Formula & Symmetry & Case & Theory & Remark & Result \\
\hline
NiAuSn8 & C222 & - & r²SCAN & - & atomic volume 24.1 A^3/atom \\
orthorhombic Hg2Sn2STe3 & Pmmm, no. 47 & - & r²SCAN & - & atomic volume 28.2 A^3/atom \\
SbAs3Se6 & P21/m & - & GW (G₀W₀@HSE06) & - & calculated electronic band gap 1.03 eV \\
TaMoCo5Rh & P4/mmm & - & MACE-MPA-0 (machine-learned potential) & without LO-TO splitting & top zone-centre optical mode 244 cm-1 \\
monoclinic KLiMnO2 & C2/m, no. 12 & spins ferromagnetic & r²SCAN & - & largest local spin magnetic moment μ_spin 4.361 μ_B \\
monoclinic Li2Al2SiS6 & Cc, no. 9 & - & GGA-PBEsol & - & formation energy -1.12 eV/atom \\
HfTa2TiO8 & P2/m & at 5 GPa & TASK & - & net spin moment 0.17 μB/atom \\
PdTaF6 & Fm-3m & - & SOGGA & - & formation energy -2.39 eV/atom \\
NbPt8 & I4/mmm & - & MACE-MPA-0 (machine-learned potential) & - & atomic volume 15.8 A^3/atom \\
cubic potassium hexafluoroaluminate (K3AlF6) & Fm-3m, no. 225 & -2% biaxial strain in the (001) plane & r²SCAN & - & atomic volume 15.1 A^3/atom \\
monoclinic Pd3Si4 & C2/m, no. 12 & - & r²SCAN & - & atomic volume 15.8 A^3/atom \\
monoclinic C2CuN2Se2 & C2/m, no. 12 & at 2 GPa & r2SCAN+D3(BJ) & - & unit-cell parameter a 11.51 Å; b 3.469 Å; unit cell dimension c 5.738 Å; density ρ 3.974 g/cm3; mean distance to the closest neighbouring atom 1.531 Å; minimum first-shell distance around N 1.161 Å \\